Calculated properties

monoclinic hafnium(IV) oxide, pair made of a Si substitutional on Hf and a F substitutional on O, energetically preferred configuration in each charge state by HSE06 (remark: the supercell may bias an open shell's anisotropy; not checked against measurements) => change in formation energy at a hydrostatic volume change of -1.5% (charge 0) 30 meV, change in formation energy at -1% strain under uniaxial stress along [100] (charge 0) 12 meV
gallium mononitride (GaN), pair made of the F interstitial and the F interstitial, energetically preferred configuration in each charge state by HSE06 (remark: not checked against measurements) => change in formation energy at a hydrostatic volume change of -1.5% (charge -2, Fermi level at the valence band top) 332 meV, change in formation energy at a hydrostatic volume change of +1.5% (charge -2, Fermi level at the valence band top) -322 meV, change in formation energy at -2% biaxial strain in the (001) plane (charge -2, Fermi level at the valence band top) 316 meV, change in formation energy at +2% biaxial strain in the (001) plane (charge -2, Fermi level at the valence band top) -614 meV, change in formation energy at -1% strain under uniaxial stress along [100] in the most favourable orientation (charge -2, Fermi level at the valence band top) -32 meV, change in formation energy at +1% strain under uniaxial stress along [100] in the most favourable orientation (charge -2, Fermi level at the valence band top) -137 meV
zinc-blende Si0.5Ge0.5, Cu interstitial, ordered phase of the alloy, minimum-energy defect configuration at each q by HSE06 (remark: not checked against measurements) => change in formation energy at a hydrostatic volume change of -1.5% (charge 0) 60 meV, change in formation energy at a hydrostatic volume change of +1.5% (charge 0) -58 meV, change in formation energy at -2% biaxial strain in the (001) plane (charge 0) 70 meV, change in formation energy at +2% biaxial strain in the (001) plane (charge 0) -138 meV, change in formation energy at -1% strain under uniaxial stress along [110] (charge 0) 19 meV, change in formation energy at +1% strain under uniaxial stress along [110] (charge 0) -31 meV
θ-Al2O3 [C2/m], F on O's site next to a vacancy of Al, in its lowest form at each charge by HSE06 (remark: the supercell may bias an open shell's anisotropy; not checked against measurements) => change in formation energy at a hydrostatic volume change of -1.5% (charge 0) -30 meV, change in formation energy at a hydrostatic volume change of +1.5% (charge 0) 16 meV, change in formation energy at -2% biaxial strain in the (001) plane (charge 0) -228 meV, change in formation energy at +2% biaxial strain in the (001) plane (charge 0) 196 meV, change in formation energy at -1% strain under uniaxial stress along [100] (charge 0) 33 meV, change in formation energy at +1% strain under uniaxial stress along [100] (charge 0) -28 meV
monoclinic zirconium(IV) oxide, Rh substitutional on Zr, energetically preferred configuration in each charge state by HSE06 (remark: not checked against measurements) => change in formation energy at a hydrostatic volume change of -1.5% (charge -3, Fermi level at the valence band top) 133 meV, change in formation energy at a hydrostatic volume change of +1.5% (charge -3, Fermi level at the valence band top) -111 meV, change in formation energy at -2% biaxial strain in the (001) plane (charge -3, Fermi level at the valence band top) 726 meV, change in formation energy at +2% biaxial strain in the (001) plane (charge -3, Fermi level at the valence band top) -520 meV, change in formation energy at -1% strain under uniaxial stress along [100] (charge -3, Fermi level at the valence band top) 128 meV, change in formation energy at +1% strain under uniaxial stress along [100] (charge -3, Fermi level at the valence band top) -139 meV
zircon (ZrSiO4), silicon–oxygen divacancy, energetically preferred configuration in each charge state by HSE06 (remark: the supercell may bias an open shell's anisotropy; not checked against measurements) => change in formation energy at a hydrostatic volume change of -1.5% (charge -3, Fermi level at the valence band top) 177 meV, change in formation energy at a hydrostatic volume change of +1.5% (charge -3, Fermi level at the valence band top) -214 meV, change in formation energy at -2% biaxial strain in the (001) plane (charge -3, Fermi level at the valence band top) 131 meV, change in formation energy at +2% biaxial strain in the (001) plane (charge -3, Fermi level at the valence band top) -282 meV, change in formation energy at -1% strain under uniaxial stress along [100] in the most favourable orientation (charge -3, Fermi level at the valence band top) 33 meV, change in formation energy at +1% strain under uniaxial stress along [100] in the most favourable orientation (charge -3, Fermi level at the valence band top) -65 meV
4H-carborundum [No. 186], pair made of the O interstitial and a Cl substitutional on C, energetically preferred configuration in each charge state by HSE06 (remark: not checked against measurements) => change in formation energy at a hydrostatic volume change of -1.5% (charge +3, Fermi level at the valence band top) 444 meV, change in formation energy at a hydrostatic volume change of +1.5% (charge +3, Fermi level at the valence band top) -433 meV, change in formation energy at -2% biaxial strain in the (001) plane (charge +3, Fermi level at the valence band top) 1510 meV, change in formation energy at +2% biaxial strain in the (001) plane (charge +3, Fermi level at the valence band top) -946 meV, change in formation energy at -1% strain under uniaxial stress along [100] in the most favourable orientation (charge +3, Fermi level at the valence band top) 341 meV, change in formation energy at +1% strain under uniaxial stress along [100] in the most favourable orientation (charge +3, Fermi level at the valence band top) -196 meV
elemental silicon (Si), Sc interstitial, energetically preferred configuration in each charge state by HSE06 (remark: the spin is unsure) => change in formation energy at a hydrostatic volume change of -1.5% (charge +1, Fermi level at the valence band top) 128 meV, change in formation energy at a hydrostatic volume change of +1.5% (charge +1, Fermi level at the valence band top) -122 meV, change in formation energy at -2% biaxial strain in the (001) plane in the most favourable orientation (charge +1, Fermi level at the valence band top) 250 meV, change in formation energy at +2% biaxial strain in the (001) plane in the most favourable orientation (charge +1, Fermi level at the valence band top) -72 meV, change in formation energy at -1% strain under uniaxial stress along [110] in the most favourable orientation (charge +1, Fermi level at the valence band top) 113 meV, change in formation energy at +1% strain under uniaxial stress along [110] in the most favourable orientation (charge +1, Fermi level at the valence band top) -25 meV
α-Ti [P63/mmc], Mn on Ti's site by PBEsol (remark: this method missed its lab check) => change in formation energy at a hydrostatic volume change of -1.5% -57 meV, change in formation energy at a hydrostatic volume change of +1.5% 54 meV, change in formation energy at -2% biaxial strain in the (001) plane -92 meV, change in formation energy at +2% biaxial strain in the (001) plane 65 meV, change in formation energy at -1% strain under uniaxial stress along [100] -13 meV, change in formation energy at +1% strain under uniaxial stress along [100] 10 meV
Si2N2O [Cmc21], vacancy of O next to interstitial H, in its lowest form at each charge by HSE06 (remark: not checked against measurements) => change in formation energy at a hydrostatic volume change of -1.5% (charge -1, Fermi level at the valence band top) -50 meV, change in formation energy at a hydrostatic volume change of +1.5% (charge -1, Fermi level at the valence band top) 63 meV, change in formation energy at -2% biaxial strain in the (001) plane (charge -1, Fermi level at the valence band top) -234 meV, change in formation energy at +2% biaxial strain in the (001) plane (charge -1, Fermi level at the valence band top) 269 meV, change in formation energy at -1% strain under uniaxial stress along [100] (charge -1, Fermi level at the valence band top) -100 meV, change in formation energy at +1% strain under uniaxial stress along [100] (charge -1, Fermi level at the valence band top) 87 meV
monoclinic gallium sesquioxide, pair made of a Li substitutional on Ga and a Cl substitutional on O, energetically preferred configuration in each charge state by HSE06 (remark: the supercell may bias an open shell's anisotropy; not checked against measurements) => change in formation energy at a hydrostatic volume change of -1.5% (charge +1, Fermi level at the valence band top) 183 meV, change in formation energy at a hydrostatic volume change of +1.5% (charge +1, Fermi level at the valence band top) -184 meV, change in formation energy at -2% biaxial strain in the (001) plane (charge +1, Fermi level at the valence band top) 414 meV, change in formation energy at +2% biaxial strain in the (001) plane (charge +1, Fermi level at the valence band top) -377 meV, change in formation energy at -1% strain under uniaxial stress along [100] (charge +1, Fermi level at the valence band top) 83 meV, change in formation energy at +1% strain under uniaxial stress along [100] (charge +1, Fermi level at the valence band top) -85 meV
red copper oxide (Cu2O) [No. 224], Cl substitutional on O, energetically preferred configuration in each charge state by HSE06 (remark: not checked against measurements) => change in formation energy at a hydrostatic volume change of -1.5% (charge +1, Fermi level at the valence band top) 217 meV, change in formation energy at a hydrostatic volume change of +1.5% (charge +1, Fermi level at the valence band top) -212 meV, change in formation energy at -2% biaxial strain in the (001) plane (charge +1, Fermi level at the valence band top) 134 meV, change in formation energy at +2% biaxial strain in the (001) plane (charge +1, Fermi level at the valence band top) 6 meV, change in formation energy at -1% strain under uniaxial stress along [110] (charge +1, Fermi level at the valence band top) 36 meV, change in formation energy at +1% strain under uniaxial stress along [110] (charge +1, Fermi level at the valence band top) 2 meV
ordered Hf0.5Zr0.5O2 [No. 7], pair made of a Si substitutional on Hf and a C substitutional on O, ordered phase of the alloy, minimum-energy defect configuration at each q by HSE06 (remark: the supercell may bias an open shell's anisotropy; a charge isn't stable at this strain; not checked against measurements) => change in formation energy at a hydrostatic volume change of -1.5% (charge +1, Fermi level at the valence band top) 78 meV, change in formation energy at -2% biaxial strain in the (001) plane (charge +1, Fermi level at the valence band top) -21 meV, change in formation energy at +2% biaxial strain in the (001) plane (charge +1, Fermi level at the valence band top) -83 meV
B20 CoSi [P213], Ga on Co's site by PBEsol (remark: not checked against measurements) => change in formation energy at a hydrostatic volume change of -1.5% 167 meV, change in formation energy at a hydrostatic volume change of +1.5% -163 meV, change in formation energy at -2% biaxial strain in the (001) plane 269 meV, change in formation energy at +2% biaxial strain in the (001) plane -261 meV, change in formation energy at -1% strain under uniaxial stress along [100] 48 meV, change in formation energy at +1% strain under uniaxial stress along [100] -48 meV
indium gallium zinc oxide (InGaZnO4) [No. 10], oxygen divacancy, cation-ordered supercell, global-minimum configuration found per charge state by HSE06 (remark: not checked against measurements) => change in formation energy at a hydrostatic volume change of -1.5% (charge 0) -184 meV, change in formation energy at -2% biaxial strain in the (001) plane (charge 0) -532 meV, change in formation energy at -1% strain under uniaxial stress along [100] (charge 0) -87 meV
L12 scandium trialuminide [No. 221], Zr substitutional on Sc by PBEsol (remark: not checked against measurements) => change in formation energy at a hydrostatic volume change of -1.5% -2 meV, change in formation energy at a hydrostatic volume change of +1.5% 4 meV, change in formation energy at -2% biaxial strain in the (001) plane -5 meV, change in formation energy at +2% biaxial strain in the (001) plane 6 meV, change in formation energy at -1% strain under uniaxial stress along [100] -1 meV, change in formation energy at +1% strain under uniaxial stress along [100] 1 meV
cubic diamond (carbon), substitutional Rh, energetically preferred configuration in each charge state by HSE06 => change in formation energy at a hydrostatic volume change of -1.5% (charge 0) 534 meV, change in formation energy at a hydrostatic volume change of +1.5% (charge 0) -520 meV, change in formation energy at -2% biaxial strain in the (001) plane in the most favourable orientation (charge 0) 1208 meV, change in formation energy at +2% biaxial strain in the (001) plane in the most favourable orientation (charge 0) -1300 meV, change in formation energy at -1% strain under uniaxial stress along [110] in the most favourable orientation (charge 0) 263 meV, change in formation energy at +1% strain under uniaxial stress along [110] in the most favourable orientation (charge 0) -380 meV
rock-salt TaC [Fm-3m], Sb on Ta's site by PBEsol (remark: not checked against measurements) => change in formation energy at a hydrostatic volume change of -1.5% 164 meV, change in formation energy at a hydrostatic volume change of +1.5% -167 meV, change in formation energy at -2% biaxial strain in the (001) plane 356 meV, change in formation energy at +2% biaxial strain in the (001) plane -373 meV, change in formation energy at -1% strain under uniaxial stress along [100] 81 meV, change in formation energy at +1% strain under uniaxial stress along [100] -80 meV
aluminium nitride (AlN), pair made of a C substitutional on N and a B substitutional on Al, energetically preferred configuration in each charge state by HSE06 (remark: not checked against measurements) => change in formation energy at a hydrostatic volume change of -1.5% (charge +2, Fermi level at the valence band top) -16 meV, change in formation energy at a hydrostatic volume change of +1.5% (charge +2, Fermi level at the valence band top) 7 meV, change in formation energy at -2% biaxial strain in the (001) plane (charge +2, Fermi level at the valence band top) -575 meV, change in formation energy at +2% biaxial strain in the (001) plane (charge +2, Fermi level at the valence band top) 488 meV, change in formation energy at -1% strain under uniaxial stress along [100] in the most favourable orientation (charge +2, Fermi level at the valence band top) -171 meV, change in formation energy at +1% strain under uniaxial stress along [100] in the most favourable orientation (charge +2, Fermi level at the valence band top) 64 meV
B2 ruthenium monoaluminide [No. 221], Ge substitutional on Al by PBEsol (remark: not checked against measurements) => change in formation energy at a hydrostatic volume change of -1.5% 1 meV, change in formation energy at a hydrostatic volume change of +1.5% 0 meV, change in formation energy at -2% biaxial strain in the (001) plane 12 meV, change in formation energy at +2% biaxial strain in the (001) plane 12 meV, change in formation energy at -1% strain under uniaxial stress along [100] 1 meV, change in formation energy at +1% strain under uniaxial stress along [100] 1 meV
hexagonal La2O3 [P-3m1], interstitial O next to interstitial O, in its lowest form at each charge by HSE06 (remark: not checked against measurements) => change in formation energy at a hydrostatic volume change of -1.5% (charge -2, Fermi level at the valence band top) 266 meV, change in formation energy at a hydrostatic volume change of +1.5% (charge -2, Fermi level at the valence band top) -267 meV, change in formation energy at -2% biaxial strain in the (001) plane (charge -2, Fermi level at the valence band top) 437 meV, change in formation energy at +2% biaxial strain in the (001) plane (charge -2, Fermi level at the valence band top) -648 meV, change in formation energy at -1% strain under uniaxial stress along [100] in the most favourable orientation (charge -2, Fermi level at the valence band top) -40 meV, change in formation energy at +1% strain under uniaxial stress along [100] in the most favourable orientation (charge -2, Fermi level at the valence band top) -92 meV
beta-trisilicon tetranitride, pair made of the O interstitial and the O interstitial, energetically preferred configuration in each charge state by HSE06 (remark: not checked against measurements) => change in formation energy at a hydrostatic volume change of -1.5% (charge 0) 302 meV, change in formation energy at a hydrostatic volume change of +1.5% (charge 0) -309 meV, change in formation energy at -2% biaxial strain in the (001) plane (charge 0) 500 meV, change in formation energy at +2% biaxial strain in the (001) plane (charge 0) -592 meV, change in formation energy at -1% strain under uniaxial stress along [100] in the most favourable orientation (charge 0) 12 meV, change in formation energy at +1% strain under uniaxial stress along [100] in the most favourable orientation (charge 0) -115 meV
zinc-blende GaP [F-43m], Si on Ga's site next to a vacancy of P, in its lowest form at each charge by HSE06 (remark: not checked against measurements) => change in formation energy at a hydrostatic volume change of -1.5% (charge 0) -132 meV, change in formation energy at a hydrostatic volume change of +1.5% (charge 0) 113 meV, change in formation energy at +2% biaxial strain in the (001) plane in the most favourable orientation (charge 0) 47 meV, change in formation energy at -1% strain under uniaxial stress along [110] in the most favourable orientation (charge 0) -178 meV, change in formation energy at +1% strain under uniaxial stress along [110] in the most favourable orientation (charge 0) -19 meV
c-diindium trioxide, Pd substitutional on In, energetically preferred configuration in each charge state by HSE06 (remark: the supercell may bias an open shell's anisotropy; not checked against measurements) => change in formation energy at a hydrostatic volume change of -1.5% (charge 0) -60 meV, change in formation energy at a hydrostatic volume change of +1.5% (charge 0) 57 meV, change in formation energy at -2% biaxial strain in the (001) plane in the most favourable orientation (charge 0) -122 meV, change in formation energy at +2% biaxial strain in the (001) plane in the most favourable orientation (charge 0) 6 meV, change in formation energy at -1% strain under uniaxial stress along [110] in the most favourable orientation (charge 0) -46 meV, change in formation energy at +1% strain under uniaxial stress along [110] in the most favourable orientation (charge 0) -11 meV